Within r2SCAN+rVV10, LaOCl(001) [P4/nmm] grown on NiAl(110) [Pm$\bar{3}$m] (remark: this method missed its lab check) is found to have an out-of-plane static permittivity of the film's bulk crystal of 10.5 and an ion-clamped dielectric constant of the film's bulk crystal perpendicular to the film plane of 3.95.
F-43m BN(110) on Pm-3m FeCo(110) was studied in r2SCAN+rVV10 (remark: this method missed its lab check), where its out-of-plane static permittivity of the film's bulk crystal equals 6.94 and its ion-clamped dielectric constant of the film's bulk crystal perpendicular to the film plane equals 4.47.
ZrSiO$_{4}$(110) [I4$_{1}$/amd] grown on TiN(100) [Fm$\bar{3}$m] was studied in r2SCAN+rVV10 (remark: this method missed its lab check), where its out-of-plane static permittivity of the film's bulk crystal equals 12.5 and its ion-clamped dielectric constant of the film's bulk crystal perpendicular to the film plane equals 3.83.
Within r2SCAN+rVV10, SrHfO$_{3}$(010) [Pnma] grown on Pd(100) [Fm$\bar{3}$m] (remark: this method missed its lab check) is found to have an out-of-plane static permittivity of the film's bulk crystal of 29.0 and an ion-clamped dielectric constant of the film's bulk crystal perpendicular to the film plane of 4.09.
ZrO$_{2}$(100) [Pca2$_{1}$] grown on ZrN(100) [Fm$\bar{3}$m] was studied in r2SCAN+rVV10 (remark: this method missed its lab check), where its out-of-plane static permittivity of the film's bulk crystal equals 21.5 and its ion-clamped dielectric constant of the film's bulk crystal perpendicular to the film plane equals 4.96.
Within r2SCAN+rVV10, BaF$_{2}$(111) [Fm$\bar{3}$m] grown on CoSi$_{2}$(111) [Fm$\bar{3}$m] (remark: this method missed its lab check) is found to have an out-of-plane static permittivity of the film's bulk crystal of 7.33 and an ion-clamped dielectric constant of the film's bulk crystal perpendicular to the film plane of 2.30.
Within r2SCAN+rVV10, HfZrO$_{4}$(10$\bar{2}$) [P2$_{1}$] grown on WN(0001) [P$\bar{6}$m2] (remark: this method missed its lab check) is found to have an out-of-plane static permittivity of the film's bulk crystal of 20.7 and an ion-clamped dielectric constant of the film's bulk crystal perpendicular to the film plane of 4.86.
P-3m1 Ca(OH)2(0001) on P63/mmc Ru(0001) was studied in r2SCAN+rVV10 (remark: this method missed its lab check), where its out-of-plane static permittivity of the film's bulk crystal equals 4.34 and its ion-clamped dielectric constant of the film's bulk crystal perpendicular to the film plane equals 2.49.
Within r2SCAN+rVV10, R-3c LaAlO3(01-12) on Fm-3m Rh(100) (remark: this method missed its lab check) is found to have an out-of-plane static permittivity of the film's bulk crystal of 25.7 and an ion-clamped dielectric constant of the film's bulk crystal perpendicular to the film plane of 4.44.
Within r2SCAN+rVV10, Ca(OH)$_{2}$(0001) [P$\bar{3}$m1] grown on Rh(111) [Fm$\bar{3}$m] (remark: this method missed its lab check) is found to have an out-of-plane static permittivity of the film's bulk crystal of 4.34 and an ion-clamped dielectric constant of the film's bulk crystal perpendicular to the film plane of 2.49.
Within r2SCAN+rVV10, R-3c Al2O3(01-12) on Im-3m W(100) (remark: this method missed its lab check) is found to have an out-of-plane static permittivity of the film's bulk crystal of 9.78 and an ion-clamped dielectric constant of the film's bulk crystal perpendicular to the film plane of 3.11.
Pnma YAlO3(110) on P63/mmc Ti(0001), which rearranged was studied in r2SCAN+rVV10 (remark: this method missed its lab check), where its out-of-plane static permittivity of the film's bulk crystal equals 16.0 and its ion-clamped dielectric constant of the film's bulk crystal perpendicular to the film plane equals 3.86.
Within r2SCAN+rVV10, I-42d SiO2(100) on Im-3m Fe(110) (remark: this method missed its lab check) is found to have an out-of-plane static permittivity of the film's bulk crystal of 3.75 and an ion-clamped dielectric constant of the film's bulk crystal perpendicular to the film plane of 2.20.
Within r2SCAN+rVV10, Pca21 ZrO2(100) on Pnma NiSi(001) (remark: this method missed its lab check) is found to have an out-of-plane static permittivity of the film's bulk crystal of 21.5 and an ion-clamped dielectric constant of the film's bulk crystal perpendicular to the film plane of 4.96.
ZrO$_{2}$(110) [P2$_{1}$/c] grown on graphene was studied in r2SCAN+rVV10 (remark: this method missed its lab check), where its out-of-plane static permittivity of the film's bulk crystal equals 21.6 and its ion-clamped dielectric constant of the film's bulk crystal perpendicular to the film plane equals 5.01.
C2/c Nb2O5(100) on Fm-3m Pt(111) was studied in r2SCAN+rVV10 (remark: this method missed its lab check), where its out-of-plane static permittivity of the film's bulk crystal equals 39.3 and its ion-clamped dielectric constant of the film's bulk crystal perpendicular to the film plane equals 5.78.
Within r2SCAN+rVV10, BeO(10$\bar{1}$0) [P6$_{3}$mc] grown on Al(100) [Fm$\bar{3}$m] (remark: this method missed its lab check) is found to have an out-of-plane static permittivity of the film's bulk crystal of 6.71 and an ion-clamped dielectric constant of the film's bulk crystal perpendicular to the film plane of 2.95.
Within r2SCAN+rVV10, HfO$_{2}$(010) [Pbca] grown on W(100) [Im$\bar{3}$m] (remark: this method missed its lab check) is found to have an out-of-plane static permittivity of the film's bulk crystal of 22.4 and an ion-clamped dielectric constant of the film's bulk crystal perpendicular to the film plane of 4.88.
Pca21 HfO2(100) on I4/mmm WSi2(001) was studied in r2SCAN+rVV10 (remark: this method missed its lab check), where its out-of-plane static permittivity of the film's bulk crystal equals 18.5 and its ion-clamped dielectric constant of the film's bulk crystal perpendicular to the film plane equals 4.67.
CaZrO$_{3}$(001) [Pnma] grown on Ta(110) [Im$\bar{3}$m] was studied in r2SCAN+rVV10 (remark: this method missed its lab check), where its out-of-plane static permittivity of the film's bulk crystal equals 29.0 and its ion-clamped dielectric constant of the film's bulk crystal perpendicular to the film plane equals 4.29.
LaAlO$_{3}$(110) [Pm$\bar{3}$m] (distorted by relaxation) grown on W(110) [Im$\bar{3}$m] was studied in r2SCAN+rVV10 (remark: this method missed its lab check), where its out-of-plane static permittivity of the film's bulk crystal equals 29.5 and its ion-clamped dielectric constant of the film's bulk crystal perpendicular to the film plane equals 4.48.
Within r2SCAN+rVV10, La$_{2}$SiO$_{5}$(010) [P2$_{1}$/c] grown on Pd(111) [Fm$\bar{3}$m] (remark: this method missed its lab check) is found to have an out-of-plane static permittivity of the film's bulk crystal of 14.5 and an ion-clamped dielectric constant of the film's bulk crystal perpendicular to the film plane of 3.65.
LaScO$_{3}$(001) [Pnma] grown on Ag(110) [Fm$\bar{3}$m] was studied in r2SCAN+rVV10 (remark: this method missed its lab check), where its out-of-plane static permittivity of the film's bulk crystal equals 29.9 and its ion-clamped dielectric constant of the film's bulk crystal perpendicular to the film plane equals 4.74.
Within r2SCAN+rVV10, Nb$_{2}$O$_{5}$(100) [C2/c] grown on MoO$_{2}$(101) [P4$_{2}$/mnm] (remark: this method missed its lab check) is found to have an out-of-plane static permittivity of the film's bulk crystal of 39.3 and an ion-clamped dielectric constant of the film's bulk crystal perpendicular to the film plane of 5.78.
Within r2SCAN+rVV10, P4/nmm LaOF(100) on Im-3m Nb(110) (remark: this method missed its lab check) is found to have an out-of-plane static permittivity of the film's bulk crystal of 14.9 and an ion-clamped dielectric constant of the film's bulk crystal perpendicular to the film plane of 3.55.
AlN(11$\bar{2}$0) [P6$_{3}$mc] grown on Ni(110) [Fm$\bar{3}$m] was studied in r2SCAN+rVV10 (remark: this method missed its lab check), where its out-of-plane static permittivity of the film's bulk crystal equals 7.74 and its ion-clamped dielectric constant of the film's bulk crystal perpendicular to the film plane equals 4.19.
Within r2SCAN+rVV10, CaZrO$_{3}$(001) [Pnma] grown on NiAl(110) [Pm$\bar{3}$m] (remark: this method missed its lab check) is found to have an out-of-plane static permittivity of the film's bulk crystal of 29.0 and an ion-clamped dielectric constant of the film's bulk crystal perpendicular to the film plane of 4.29.
Within r2SCAN+rVV10, Ta$_{2}$O$_{5}$(100) [C2/c] grown on Pt(111) [Fm$\bar{3}$m] (remark: this method missed its lab check) is found to have an out-of-plane static permittivity of the film's bulk crystal of 28.0 and an ion-clamped dielectric constant of the film's bulk crystal perpendicular to the film plane of 5.12.
Within r2SCAN+rVV10, HfO$_{2}$(101) [P4$_{2}$/nmc] grown on Co(0001) [P6$_{3}$/mmc] (remark: this method missed its lab check) is found to have an out-of-plane static permittivity of the film's bulk crystal of 66.3 and an ion-clamped dielectric constant of the film's bulk crystal perpendicular to the film plane of 4.78.
P42/nmc ZrO2(101) on Fm-3m Pd(111) was studied in r2SCAN+rVV10 (remark: this method missed its lab check), where its out-of-plane static permittivity of the film's bulk crystal equals 49.9 and its ion-clamped dielectric constant of the film's bulk crystal perpendicular to the film plane equals 5.11.
Within r2SCAN+rVV10, Si$_{3}$N$_{4}$(10$\bar{1}$0) [P31c] grown on IrO$_{2}$(100) [P4$_{2}$/mnm], which rearranged (remark: this method missed its lab check) is found to have an out-of-plane static permittivity of the film's bulk crystal of 7.84 and an ion-clamped dielectric constant of the film's bulk crystal perpendicular to the film plane of 4.07.
CaZrO$_{3}$(100) [Pnma] grown on Ir(100) [Fm$\bar{3}$m] was studied in r2SCAN+rVV10 (remark: this method missed its lab check), where its out-of-plane static permittivity of the film's bulk crystal equals 28.4 and its ion-clamped dielectric constant of the film's bulk crystal perpendicular to the film plane equals 4.32.